First-principles data

Nb2In (space group I4/mmm) / HISS / density of states within about 0.2 eV of the Fermi level: 0.497 states/eV per atom / mean Fermi velocity: 5.195 10⁵ m/s
Zr2NbIn (space group P4/mmm) / OFR2 / density of states within about 0.2 eV of the Fermi level: 1.005 states/eV per atom / mean Fermi velocity: 3.456 10⁵ m/s
Cu5Bi (space group C2/m) / PBEsol / density of states within about 0.2 eV of the Fermi level: 0.295 states/eV per atom
MoAlC (space group P4/nmm) / HSE06 / density of states within about 0.2 eV of the Fermi level: 0.339 states/eV per atom
LaCu4 (space group I4/mmm) / r2SCAN+D4+SOC / density of states within about 0.2 eV of the Fermi level: 0.411 states/eV per atom
BaZnSnSi2 (space group I-4m2) / PBEsol / density of states within about 0.2 eV of the Fermi level: 0.391 states/eV per atom / Drude plasma energy (mean over directions): 4.616 eV / Drude plasma energy (in the basal plane): 5.498 eV / Drude plasma energy (along c): 1.863 eV / resistivity times mean free path, ρλ (mean over directions): 16.88 10⁻¹⁶ Ω m² / resistivity times mean free path, ρλ (in the basal plane): 12.21 10⁻¹⁶ Ω m²
PbSn (space group R-3m), ε_[1-100] = -3%, uniaxial / PBEsol+SOC / density of states within about 0.2 eV of the Fermi level: 0.160 states/eV per atom
Hf3SSe2Te3 (space group P3m1), ε_biax = -3% in the (0001) plane / MN12-SX / density of states within about 0.2 eV of the Fermi level: 0.135 states/eV per atom